First-principles data

## vapor-phase ligand-transfer reaction Ir(acac)(CO)2 + BCl3 → IrCl(CO)2 + BCl2OC(CH3)(CHC(CH3)(O)), acac: acetylacetonate
ωB97M-V//ωB97X-D3(BJ) results
remark: not checked against measurements
Gibbs free energy of the products relative to the reactants at 100 °C and 1 bar: -17.4 kJ mol⁻¹
Gibbs free energy of the products relative to the reactants at 200 °C and 1 bar: -19.3 kJ mol⁻¹
Gibbs free energy of the products relative to the reactants at 300 °C and 1 bar: -21.1 kJ mol⁻¹
Gibbs free energy of the products relative to the reactants at 400 °C and 1 bar: -23.0 kJ mol⁻¹